{"compound": "CrF3 (chromium(III) fluoride)", "space_group": "Fddd", "observed": "CrF3 (R-3c): cohesive energy 4.35 eV per atom (heats of formation); CrF3 (rhombohedral, R-3c): density 3.8 g/cm³", "method": "r2SCAN+rVV10", "density [g/cm³]": 3.51, "energy above competing phases [meV/atom]": 105, "cohesive energy [eV/atom]": 4.63}
{"compound": "cubic perovskite potassium manganese fluoride", "space_group": "Pm-3m", "observed": "ordered moment 5.1 μB (perovskite, for Mn, neutron diffraction)", "method": "DFT (r2SCAN)", "largest atomic moment [μB]": 4.19, "magnetisation [T]": 0.00, "lead of parallel spins over the best other order [meV per magnetic atom]": -52}
{"compound": "MnNbO4", "space_group": "I41md", "method": "DFT-PBE", "largest atomic moment [μB]": 3.16, "magnetisation [T]": 0.00, "lead of parallel spins over the best other order [meV per magnetic atom]": -11}
{"compound": "Fe5CrO8", "space_group": "C2/m", "method": "r2SCAN+U", "largest atomic moment [μB]": 3.92, "magnetisation [T]": 0.47, "lead of parallel spins over the best other order [meV per magnetic atom]": -170}